Simulation summary

| crystal | space group | case | theory | result |
|---|---|---|---|---|
| Ga2 Mg1 Sr1 Zn2 | P-3m1, No. 164 | - | PBEsol | V/N 20 Å^3/atom |
| Ge1 N2 O1 Si1 | P1, No. 1 | +1.5% (001) biaxial strain, out-of-plane dimension fixed | r²SCAN | E_strained − E_unstrained 4.981 meV atom⁻¹; average in-plane normal stress (+ tensile, − compressive) 4.325 GPa |